Calculated properties

PBE+D3 run on Ga2AlP2Sb (11-20) (P3m1, No. 156), thickness t = 8.0 Å (remark: doubtful: it includes the strain energy of another functional's geometry) finished: surface formation energy = 0.74 J/m²